DFT results

Formula & Symmetry & Method & Result & observed \\
\hline
Li2GeO3 & C2/c & PBEsol & ρ 4.41 g/cm^3; formation energy ΔE$_{cp}$ relative to the most competing phases -55 meV/atom & Li2GeO3 (Cmc21): density 3.53 g/cm³ (294 K) \\
Hf$_6$C$_5$As$_2$ & R$\bar{3}$m, #166 & r²SCAN+rVV10 & ρ 11.09 g/cm^3; atomisation energy per atom 7.49 eV atom⁻¹; N(E$_F$) 0.138 per eV per atom & - \\
LaZnSbTe & P-3m1 & r²SCAN+rVV10 & ρ 5.87 g/cm^3; atomisation energy per atom 3.75 eV atom⁻¹; N(E$_F$) 0.027 per eV per atom & - \\
ordered Mg$_{0.2}$Zn$_{0.8}$Co$_2$Si & I4/m, #87 & r²SCAN & ρ 7.73 g/cm^3; formation energy ΔE$_{cp}$ relative to the most competing phases 42 meV/atom; atomisation energy per atom 4.15 eV atom⁻¹; N(E$_F$) 0.30 per eV per atom & - \\
Sr7BeTa32O88 & P3 & r²SCAN & ρ 7.77 g/cm^3; formation energy ΔE$_{cp}$ relative to the most competing phases 17 meV/atom; atomisation energy per atom 7.26 eV atom⁻¹ & - \\
CsSc$_3$Zr$_4$N$_8$ & R$\bar{3}$m, #166 & r²SCAN+rVV10 & ρ 5.95 g/cm^3; formation energy ΔE$_{cp}$ relative to the most competing phases 18 meV/atom; atomisation energy per atom 6.66 eV atom⁻¹; N(E$_F$) 0.14 per eV per atom & - \\
Zr$_3$C$_2$Sb$_2$ & R$\bar{3}$m, #166 & r²SCAN & ρ 6.52 g/cm^3; formation energy ΔE$_{cp}$ relative to the most competing phases 37 meV/atom; atomisation energy per atom 6.14 eV atom⁻¹; N(E$_F$) 0.17 per eV per atom & - \\
Lu$_2$O$_2$Se & I4/mmm, #139 & r²SCAN+rVV10 & ρ 9.37 g/cm^3; formation energy ΔE$_{cp}$ relative to the most competing phases 66 meV/atom; atomisation energy per atom 6.86 eV atom⁻¹ & - \\
Li$_7$ScHf$_2$N$_6$ & P$\bar{3}$1m, #162 & r²SCAN & ρ 5.95 g/cm^3; formation energy ΔE$_{cp}$ relative to the most competing phases 54 meV/atom; atomisation energy per atom 4.73 eV atom⁻¹ & - \\
NdCoSi & I41md & r²SCAN+rVV10 & ρ 6.59 g/cm^3; formation energy ΔE$_{cp}$ relative to the most competing phases 144 meV/atom; N(E$_F$) 0.45 per eV per atom & - \\
Ba$_6$Mg$_2$MnZrMo$_2$O$_{18}$ & I4/mmm, #139 & r²SCAN+U & ρ 6.23 g/cm^3 & - \\
Ga$_2$SiO$_5$ & Pnnm, #58 & optB86b-vdW & ρ 4.33 g/cm^3; formation energy ΔE$_{cp}$ relative to the most competing phases 28 meV/atom & - \\